With DFT-r2SCAN, we obtain for a Si antisite on the N site complexed with the N vacancy in β-silicon nitride (charge 0, on the N site with 3 Si at 1.73 Å and the N site with 3 Si at 1.73 to 1.74 Å, atom: Si with 4 Si at 2.14 to 2.33 Å, part of the defect) (remark: leaves out electrons in basins with no nucleus) a Si Bader charge q (ground state) of 1.11 e and a change in Si Bader charge relative to the perfect crystal of -1.97 e.

Calculations on an O atom (bonded to 2 In and 1 Zn; to 2 In and 2 Zn without the defect; 1.78 Å from the defect) at interstitial H (charge +1; as a hydroxyl; nearest metals Zn at 2.3 Å, In at 2.5 Å, Zn at 2.6 Å, In at 2.7 Å and Zn at 3.2 Å) in amorphous In-Ga-Zn oxide (In:Ga:Zn = 1:1:2) with DFT-r2SCAN (remark: such values missed their lab check; a learned potential made the glass) yield a NQCC C_Q for ¹⁷O of 4.02 MHz and a η (EFG) of 0.86.